Task: estimate the r2SCAN result for Nd4Si2O7S3 (space group I41/amd).
Answer: hole mass (in the ab plane) 24 m_e and hole mass (along c) 8.1 m_e

Q: What does r2SCAN give for paradamite (Zn2(AsO4)(OH))?
A: The hole mass (at 16° from [1−11]) is 1.8 m_e, the hole mass (at 10° from [011]) is 4.1 m_e and the hole mass (at 17° from the normal to the bc plane) is 14 m_e.

Q: What does r2SCAN give for RbBaPdF6 (space group No. 74)?
A: The hole mass (along a) is 0.71 m_e.

Task: estimate the r2SCAN result for Zr2ON2 (space group No. 1).
Answer: hole mass (at 8° from [11−1]) 1.7 m_e, hole mass (at 2° from [1−10]) 3.1 m_e and hole mass (at 17° from the normal to the ab plane) 5.1 m_e